First-principles data

Task: estimate the HSE06 on r2SCAN geometries result for an In atom (bonded to 6 O; 2.69 Å from the defect) at an O vacancy (charge +2; the missing O was bonded to 1 In and 2 Ga; nearest metals Ga at 1.9 Å, Ga at 2.2 Å, In at 2.7 Å, Ga at 3.2 Å and Zn at 3.5 Å) in InGaZnO₄ in a low-density amorphous state at 5.24 g/cm³ (remark: such values missed their lab check, which had only other elements; a learned potential made the glass).
Answer: ¹¹⁵In NMR quadrupolar coupling parameter C_Q 332 MHz